First-principles data

compound & symmetry & theory & absolute value of the hydrostatic deformation potential of the HSE06 band gap [eV] \\
\hline
Rb2LiRhBr6 & P-3m1 & derived from HSE06 under pressure (with r2SCAN+rVV10's cells and pressures) & 1.70 \\